DFT results

Calculations on the fourth intermediate in the aqueous cleavage of the Si-N bond of Si(NH2)3-NH2 (a cluster model of silicon nitride) by acid hydrolysis with H3O⁺ (4 further explicit waters, etchant at 1 mol/L, associative path; at this point: adduct) with B3LYP-D4/C-PCM yield an interatomic distance r(Si-N) for the bond to the departing group of 1.968 Å, a new Si–O bond length of 1.673 Å and an angle θ between the newly formed bond and the bond to the leaving group (LG) of 92 deg.
With B3LYP-D4/C-PCM, we obtain for the first intermediate in the aqueous cleavage of the Si-N bond of Si(OSiH3)3-NHSiH3 (a cluster model of silicon oxynitride) by H2PO4⁻ (3 further explicit waters, etchant at 1 mol/L, associative path; at this point: adduct) an interatomic distance r(Si-N) for the bond to the departing group of 1.739 Å.
Calculations on the gas-phase protolysis Si(CH3)2(N(CH3)2)(NH2) + NH3 → Si(CH3)(N(CH3)2)(NH2)2 + CH4 with ωB97X-D3(BJ) yield a d(Si–N) of the new bond in the first product of 1.72 Å, a Mayer bond order of the first product's new silicon–nitrogen bond of 1.20, a charge on Si in the first product from Hirshfeld population analysis of 0.45 e, a length of the newly formed H–C bond in the second product of 1.10 Å and a H–C Mayer bond order in the second product (new bond) of 1.00.
Calculations on TS1 for H3PO4 cleavage of the Si-N bond in Si(NHSiH3)(NH2)2-NHSiH3, a Si3N4 cluster model, in the presence of H3O⁺ in water (3 further explicit waters, etchant at 1 mol/L, its parts already together, associative path; at this point: Si-O forms) with B3LYP-D4/C-PCM yield an interatomic distance r(Si-N) for the bond to the departing group of 1.686 Å, an absolute value of the imaginary frequency of 81 cm⁻¹, a bond-forming Si–O distance of 2.368 Å and an attack angle relative to the bond to the leaving group of 78 deg.
With B3LYP-D4/C-PCM, we obtain for Si(OH)3-N(CH3)SiH3 in water (before reaction begins at the bond denoted by the dash) an interatomic distance r(Si-N) for the bond to the departing group of 1.706 Å.
With ωB97X-D3(BJ), we obtain for the ligand swap between SiH2I2 and Si(CH3)3(N(CH3)2) in the gas phase, forming SiH2IN(CH3)2 + SiI(CH3)3 a d(Si–N) of the new bond in the first product of 1.70 Å, a Mayer bond order of the first product's new silicon–nitrogen bond of 1.20, a charge on Si in the first product from Hirshfeld population analysis of 0.32 e, a length of the newly formed Si–I bond in the second product of 2.45 Å, a Si–I Mayer bond order in the second product (new bond) of 1.06 and a q_Hirshfeld(Si) in product 2 of 0.35 e.
Calculations on TS-1 of the aqueous Si–N bond cleavage of Si(NHSiH3)(NH2)2–NHSiH3 (cluster representing Si3N4) by OH⁻ with N(CH3)4⁺ (3 further explicit waters, etchant at 1 mol/L, its parts already together, associative path; at this point: Si-O forms) with B3LYP-D4/C-PCM yield an interatomic distance r(Si-N) for the bond to the departing group of 1.734 Å, an absolute value of the imaginary frequency of 122 cm⁻¹, a bond-forming Si–O distance of 2.538 Å and an attack angle relative to the bond to the leaving group of 79 deg.
Calculations on the second transition state in the aqueous cleavage of the Si-N bond of Si(NHSiH3)(OH)2-NHSiH3 (a cluster model of silicon nitride) by HF2⁻ with NH4⁺ (3 further explicit waters, etchant at 1 mol/L, its parts already together, associative path; at this point: H transfer) with B3LYP-D4/C-PCM yield an interatomic distance r(Si-N) for the bond to the departing group of 1.812 Å and an absolute value of the imaginary frequency of 895 cm⁻¹.
With B3LYP-D4/C-PCM, we obtain for the fourth transition state in the aqueous cleavage of the Si-N bond of Si(NH2)F2-NHSiH3 (a cluster model of silicon nitride) by F⁻ with NH4⁺ (3 further explicit waters, etchant at 1 mol/L, its parts already together, associative path; at this point: H transfer) an interatomic distance r(Si-N) for the bond to the departing group of 1.871 Å and an absolute value of the imaginary frequency of 1112 cm⁻¹.
Calculations on the earliest transition state on the aqueous hydrolysis path by water for the Si-N bond of the silicon nitride cluster Si(OH)3-NHSi(NH2)3 (3 further explicit waters, in pure water, associative path; at this point: Si-O forms and H transfer) with B3LYP-D4/C-PCM yield an interatomic distance r(Si-N) for the bond to the departing group of 1.750 Å, an absolute value of the imaginary frequency of 972 cm⁻¹, a bond-forming Si–O distance of 1.917 Å and an attack angle relative to the bond to the leaving group of 90 deg.
Calculations on the third transition state in the aqueous cleavage of the Si-N bond of Si(OSiH3)(NH2)2-NHSiH3 (a cluster model of silicon oxynitride) by HF with HCl (3 further explicit waters, etchant at 1 mol/L, its parts already together, associative path; at this point: 3 H transfers) with B3LYP-D4/C-PCM yield an interatomic distance r(Si-N) for the bond to the departing group of 1.836 Å and an absolute value of the imaginary frequency of 786 cm⁻¹.
Calculations on the first transition state for breaking the Si-N bond of the cluster SiF3-NHSi(OH)3 (modelling silicon nitride) by acid hydrolysis with H3O⁺ in water (3 further explicit waters, etchant at 1 mol/L, associative path; at this point: Si-O forms) with B3LYP-D4/C-PCM yield an interatomic distance r(Si-N) for the bond to the departing group of 1.691 Å, an absolute value of the imaginary frequency of 135 cm⁻¹, a bond-forming Si–O distance of 2.211 Å and an attack angle relative to the bond to the leaving group of 83 deg.
With ωB97X-D3(BJ), we obtain for the reactant complex of the gas-phase ligand exchange Ti(N(CH3)2)4 + SiH2Cl2 → TiH(N(CH3)2)3 + SiHCl2N(CH3)2 (calculated as a singlet) a d(Si–N) for the bond formed by the reaction of 1.81 Å and a Si-N MBO (bond formed on reaction) of 0.84.
Calculations on the first activated complex formed as HF breaks the Si–N bond of SiF3–NHSiH3 (a cluster mimicking silicon nitride) in aqueous medium (2 further explicit waters, etchant at 1 mol/L, associative path; at this point: Si-F forms and H transfer) with B3LYP-D4/C-PCM yield an interatomic distance r(Si-N) for the bond to the departing group of 1.677 Å, an absolute value of the imaginary frequency of 128 cm⁻¹, a bond-forming Si–F distance of 2.372 Å and an attack angle relative to the bond to the leaving group of 80 deg.
With B3LYP-D4/C-PCM, we obtain for the first transition state in the aqueous cleavage of the Si-N bond of Si(CH3)(OH)2-NHSiH3 (a cluster model of SiCN) by two HF (3 further explicit waters, etchant at 1 mol/L, its parts already together, associative path; at this point: Si-F forms) an interatomic distance r(Si-N) for the bond to the departing group of 1.875 Å, an absolute value of the imaginary frequency of 126 cm⁻¹, a bond-forming Si–F distance of 2.397 Å and an attack angle relative to the bond to the leaving group of 171 deg.
With B3LYP-D4/C-PCM, we obtain for the fifth transition state in the aqueous cleavage of the Si-N bond of SiF3-NHSi(CH3)3 (a cluster model of SiCN) by water (helped by H3PO4) (3 further explicit waters, etchant at 1 mol/L, associative path; at this point: Si-N breaks) an interatomic distance r(Si-N) for the bond to the departing group of 2.988 Å and an absolute value of the imaginary frequency of 86 cm⁻¹.